Computed values

r2SCAN+rVV10 run on Sn₃Ge₅Se₅Te₃ [No. 8] finished: calculated widest gap near the Fermi level = 0.719 eV, calculated gap between filled and empty levels = 0.719 eV
r2SCAN run on Rh₈Ni [No. 139], (001) surface plane, d_slab = 7.5 Å finished: mean distance to the nearest neighbour = 2.584 Å, distance between the film's outermost nuclei = 5.586 Å, shortest distance between two atoms = 2.535 Å
r2SCAN run on ordered SrMg₀.₅Zn₀.₅ [No. 123], (110) surface plane, d_slab = 13.7 Å finished: mean distance to the nearest neighbour = 3.346 Å, distance between the film's outermost nuclei = 11.25 Å, shortest distance between two atoms = 3.201 Å
BLYP run on WRu₂Al [No. 225], (110) surface plane, d_slab = 10.7 Å finished: density of states within about 0.2 eV of the Fermi level = 0.603 states/eV per atom
r2SCAN+SOC run on HfTa₂TiSe₈ [No. 8], free-standing 2D crystal, 1L finished: density of states within about 0.2 eV of the Fermi level = 0.452 states/eV per atom
r2SCAN run on AgAlTe2 [I-42d], Na substituting for Ag, 1 in 8 finished: substitution energy = -1.34 eV
AM05 run on RuFe₂Ga [No. 216], neutral Ru vacancy defect (v_Ru), 32-atom supercell finished: density of states within about 0.4 eV of the Fermi level = 1.022 states/eV per atom, spin polarisation near the Fermi level = -16.37 %, net spin moment of the cell = 42.74 μB, largest spin moment on one atom = 2.718 μB
r2SCAN+D3(BJ) run on ScAl₂Si [No. 119], (100) surface plane, d_slab = 7.7 Å finished: density of states within about 0.2 eV of the Fermi level = 0.497 states/eV per atom